Cr3Nb9S16 in P-6, (10-10) surface; DFT (r2SCAN); specific surface energy 0.6 J/m²
Ge3Na3O14SbSi2 in P321; DFT (r2SCAN); calculated band gap 3.1 eV
LaN4Zr3 in Pm-3m; DFT (r2SCAN); compression modulus 215 GPa
PdZn15P32 in P1; DFT (r2SCAN); volume per atom 20 Å³/atom
Au2PtZr(201) slab in Pmmn; DFT (r2SCAN); specific surface energy 1.3 J/m²
As3LuZr2 in Fmmm; DFT (r2SCAN); ΔEf -1.4 eV/atom
O4RbRe in Pnma; r2SCAN+rVV10; net magnetic moment μ 0.0 μB/atom
Fe6Ta6W(10-17) slab in R-3m; DFT (r2SCAN); work function φ 4.1 eV